Computed values

[DFT-r2SCAN] hexagonal lead telluride (PbTe) (#194): B0 = 41 GPa [measured: PbTe (NaCl-type, Fm-3m): bulk modulus 38.9 GPa (298 K, X-ray diffraction)]
[DFT-PBEsol] monoclinic MnPd10 (#12): B0 = 195 GPa
[PET-OMat-S (machine-learned potential)] tetragonal Ti3WNi2 (#123): B0 = 157 GPa
[BEEF-vdW] monoclinic indium monosulfide (InS) (#12): B0 = 20 GPa
[SevenNet-0 (machine-learned potential)] HfAgZn (P4/nmm) (remark: doubtful: it relaxed to a cell whose proportions differ from the given one's by over 8%): B0 = 98 GPa
[DFT-PBEsol] cubic Mn3CoSi (#198): B0 = 254 GPa
[PET-OMat-S (machine-learned potential)] hexagonal La3CoAl3Si2 (#189): B0 = 75 GPa
[rVV10] monoclinic Ta2WS5Se (#8): B0 = 54 GPa
[DFT-PBEsol] ZnCd5Se3TeS2 (Pm): B0 = 54 GPa
[DFT-PBEsol] orthorhombic Al3As2Sb (#31): B0 = 65 GPa
[DFT-PBEsol] orthorhombic Mg2Rh (#63): B0 = 90 GPa
[PET-OMat-S (machine-learned potential)] tetragonal Ta4Nb4Ru (#139): B0 = 194 GPa
[DFT-PBEsol] orthorhombic LaPtPd4 (#65): B0 = 160 GPa
[DFT-PBEsol] tetragonal Y5PtTe4 (#139): B0 = 70 GPa
[DFT-PBEsol] monoclinic In5P2As3 (#5): B0 = 59 GPa
[DFT-PBEsol] trigonal RbNiInCl6 (#149): B0 = 20 GPa